We ran DFT (PBEsol) on ZrTiTa10 (C2/m) and found that its volume is 18 Å³ per atom.